Computed values

According to r²SCAN, wurtzite BP ([0001] axis strained uniaxially by -1.2%) has an energy relative to the unstrained cell of 2.559 meV/atom and a uniaxial stress, positive in tension of -5.924 GPa.

At the GFN1-xTB (tight binding) level, ordered Ge0.3Si0.7 (space group R3m, rhombohedral) ((0001)-plane biaxial strain: +0.75%) shows an energy relative to the unstrained cell of 1.307 meV/atom and a mean in-plane stress, positive in tension of 1.235 GPa.

At the PBEsol level, CdZnS2 (space group P-4m2) (-0.8% uniaxial strain along [001]) shows an energy relative to the unstrained cell of 0.206 meV/atom and a uniaxial stress, positive in tension of -0.330 GPa.

At the AM05 level, B1 MgO (sheared by +1.5% between the [001] and [110] axes) shows an energy relative to the unstrained cell of 0.971 meV/atom and a shear stress of 2.191 GPa.

According to MACE-MPA-0 (machine-learned potential), CaGe (space group Cmcm, orthorhombic) ((001)-plane biaxial strain: -1.5%) has an energy relative to the unstrained cell of 3.937 meV/atom and a mean in-plane stress, positive in tension of -1.754 GPa.

According to PBEsol, ZnPbF6 (space group R-3, rhombohedral) ([1-100] axis strained uniaxially by +2%) has an energy relative to the unstrained cell of 0.445 meV/atom and a uniaxial stress, positive in tension of 0.494 GPa.

According to LDA, zinc-blende CdS (space group F-43m) (+6.75% shear strain between [001] and [110]) has an energy relative to the unstrained cell of 9.380 meV/atom and a shear stress of 1.832 GPa.

At the SCAN+rVV10 level, hexagonal InGaO3 (space group P63/mmc) (+0.75% shear strain between [0001] and [11-20]) shows an energy relative to the unstrained cell of -0.647 meV/atom and a shear stress of 0.645 GPa.

At the MACE-MPA-0 (machine-learned potential) level, SrCaCdAsSb (space group Cmc21, orthorhombic) ([100] axis strained uniaxially by -2%) shows an energy relative to the unstrained cell of 2.317 meV/atom and a uniaxial stress, positive in tension of -1.257 GPa.

At the PET-OMat-S (machine-learned potential) level, Ca2N2F (space group C2/c, monoclinic) ((001) plane strained biaxially by +2%, remaining dimensions unchanged) shows an energy relative to the unstrained cell of 5.040 meV/atom and a mean in-plane stress, positive in tension of 2.569 GPa.

At the r²SCAN level, SC16 GaAs (space group Pa-3, cubic) ((111)-plane biaxial strain: +0.75%) shows an energy relative to the unstrained cell of 1.075 meV/atom and a mean in-plane stress, positive in tension of 1.094 GPa.

At the r²SCAN level, ordered InP0.2As0.8 (space group I-4m2, tetragonal) ((001)-plane biaxial strain: +1.2%) shows an energy relative to the unstrained cell of 1.991 meV/atom and a mean in-plane stress, positive in tension of 0.940 GPa.

According to PBEsol, ordered AlP0.25As0.25Sb0.5 (space group R3m, rhombohedral) (sheared by +1.2% between the [1-100] and [11-20] axes) has an energy relative to the unstrained cell of 0.420 meV/atom and a shear stress of 0.445 GPa.

At the HSE06 level, HfFeIrIn (space group F-43m) (-1.2% biaxial strain in the (110) plane) shows an energy relative to the unstrained cell of 6.279 meV/atom and a mean in-plane stress, positive in tension of -5.380 GPa.

According to PET-OMAD-S (machine-learned potential), Ba2Rh2Si3Ge3 (space group C2) (-1.5% uniaxial strain along [001]) has an energy relative to the unstrained cell of 1.531 meV/atom and a uniaxial stress, positive in tension of -1.683 GPa.

At the rev-vdW-DF2 level, Hf2Ge (space group I4/mcm, tetragonal) ([100] axis strained uniaxially by +3%) shows an energy relative to the unstrained cell of 11.03 meV/atom and a uniaxial stress, positive in tension of 6.099 GPa.

At the PBEsol level, Lu2O2Te (space group P-3m1, trigonal) ((10-10)-plane biaxial strain: -1%) shows an energy relative to the unstrained cell of 2.377 meV/atom and a mean in-plane stress, positive in tension of -2.213 GPa.

According to AM05, AlSiCN (space group P3m1, trigonal) ([11-20] axis strained uniaxially by -2.4%) has an energy relative to the unstrained cell of 7.860 meV/atom and a uniaxial stress, positive in tension of -10.08 GPa.

At the r2SCAN+rVV10 level, LaYO4 (space group P1) (+4.5% biaxial strain in the (010) plane) shows an energy relative to the unstrained cell of 31.20 meV/atom and a mean in-plane stress, positive in tension of 7.393 GPa.

According to GFN1-xTB (tight binding), ordered Ga0.75Al0.25P0.5As0.5 (space group R3m, rhombohedral) ((11-20) plane strained biaxially by +3%, remaining dimensions unchanged) has an energy relative to the unstrained cell of 18.16 meV/atom and a mean in-plane stress, positive in tension of 3.971 GPa.

At the PET-MAD-S 1.6 (machine-learned potential) level, ordered Mg0.25Cd0.75Se0.25Te0.75 (space group P3m1, trigonal) ([11-20] axis strained uniaxially by +0.75%) shows an energy relative to the unstrained cell of 0.175 meV/atom and a uniaxial stress, positive in tension of 0.239 GPa.

At the PBEsol level, In4Al2AsSb5 (space group P3m1) (-1% biaxial strain in the (0001) plane) shows an energy relative to the unstrained cell of 2.006 meV/atom and a mean in-plane stress, positive in tension of -1.028 GPa.

At the r2SCAN+D3(BJ) level, InGa5Te3Se3 (space group Cm) (+2% uniaxial strain along [010], other dimensions held) shows an energy relative to the unstrained cell of 2.805 meV/atom and a uniaxial stress, positive in tension of 1.534 GPa.

At the r2SCAN+D3(BJ) level, ordered In0.6Al0.4P0.6Sb0.4 (space group R3m, rhombohedral) (sheared by +2.25% between the [11-20] and [0001] axes) shows an energy relative to the unstrained cell of 1.145 meV/atom and a shear stress of 0.612 GPa.

At the PBEsol level, AuGaSe2 (space group P42/m, tetragonal) ((110)-plane biaxial strain: +2%) shows an energy relative to the unstrained cell of 2.352 meV/atom and a mean in-plane stress, positive in tension of 0.634 GPa.

According to r2SCAN+D4, AlBiO3 (space group C2/m, monoclinic) ((001)-plane biaxial strain: +1%) has an energy relative to the unstrained cell of 1.261 meV/atom and a mean in-plane stress, positive in tension of 1.694 GPa.

At the PET-MAD-S 1.6 (machine-learned potential) level, Al4N3P (space group P-43m, cubic) ((001)-plane biaxial strain: +2.25%) shows an energy relative to the unstrained cell of 9.923 meV/atom and a mean in-plane stress, positive in tension of 5.430 GPa.

According to rev-vdW-DF2, ordered Ba0.5Sr0.5Pb2Te3 (space group C2/m, monoclinic) ([010] axis strained uniaxially by -2.4%) has an energy relative to the unstrained cell of 2.725 meV/atom and a uniaxial stress, positive in tension of -0.959 GPa.

According to PET-MAD-S 1.6 (machine-learned potential), Al3As2Sb (space group P3m1) (-1% biaxial strain in the (0001) plane) has an energy relative to the unstrained cell of 2.108 meV/atom and a mean in-plane stress, positive in tension of -1.366 GPa.

According to r²SCAN, ordered GeS0.5Te0.5 (space group Cm, monoclinic) ((001)-plane biaxial strain: -0.5%) (remark: doubtful: it relaxed to a cell whose proportions differ from the given one's by over 8%) has an energy relative to the unstrained cell of 0.199 meV/atom and a mean in-plane stress, positive in tension of -0.241 GPa.

At the r²SCAN level, Cs2SeCl4Br2 (space group I4/mmm, tetragonal) ((001) plane strained biaxially by +3%, remaining dimensions unchanged) shows an energy relative to the unstrained cell of 4.624 meV/atom and a mean in-plane stress, positive in tension of 0.691 GPa.

According to PBEsol, BeZnTe2 (space group Pmn21, orthorhombic) ([001] axis strained uniaxially by +1.2%) has an energy relative to the unstrained cell of 0.645 meV/atom and a uniaxial stress, positive in tension of 0.702 GPa.